DFT results

1. gaseous ZrI3⁻, triplet, anion of: zirconium triiodide: ωB97X-D3(BJ) (remark: a ground state's spin is unsure) vibrational wavenumber in the harmonic approximation (mode 1 out of 6, lowest first) 23 cm-1, vibrational wavenumber in the harmonic approximation (mode 2 out of 6, lowest first) 37 cm-1, vibrational wavenumber in the harmonic approximation (mode 3 out of 6, lowest first) 43 cm-1, vibrational wavenumber in the harmonic approximation (mode 4 out of 6, lowest first) 136 cm-1, vibrational wavenumber in the harmonic approximation (mode 5 out of 6, lowest first) 201 cm-1, vibrational wavenumber in the harmonic approximation (mode 6 out of 6, lowest first) 237 cm-1